{"formula": "Si: the Si(001) surface with 1 B, 2 Cl and 3 Si added, structure a33187", "xc": "PBEsol", "ΔE vs. initial structure [eV]": 0.25}